First-principles data

HSE06 predicts that P on Mg's site in MgAl2O4 spinel [Fd-3m] has a distance from the P atom to its nearest neighbour, O (charge +3) of 1.56 Å, a displacement of the P atom from the lattice site (charge +3) of 0.01 Å, a distance from the P atom to its nearest neighbour, O (charge +1) of 1.64 Å, a displacement of the P atom from the lattice site (charge +1) of 1.02 Å, a distance from the P atom to its nearest neighbour, O (charge 0) of 1.87 Å and a displacement of the P atom from the lattice site (charge 0) of 0.68 Å.